First-principles data

Fe2Co8Ni5Pd intermetallic (Cm) was studied in EAM (force field), where its speed of sound (shear waves, polycrystal) equals 2.598 km s⁻¹ and its Debye temperature (elastic) equals 385.8 K.

the iridium nickel tin germanide Ir7NiSnGe3 (Cm) was studied in SevenNet-l3i5 (machine-learned potential), where its speed of sound (shear waves, polycrystal) equals 1.797 km s⁻¹ and its Debye temperature (elastic) equals 245.7 K.